Computed values

Within r2SCAN+rVV10, the polar Pca2₁ phase of Hf0.5Zr0.5O2 with 6.25 cat.% Tm and compensating vacancies on 1.56% of O sites (relaxed lattice parameters and positions (zero stress), one Hf15Zr15Tm2O63 SQS, no configurational averaging) is found to have a mean Born dynamical charge of Tm of 3.90 e, a mean Born dynamical charge of Hf of 5.21 e, a mean Born dynamical charge of Zr of 5.29 e and a mean Born dynamical charge of O of -2.63 e.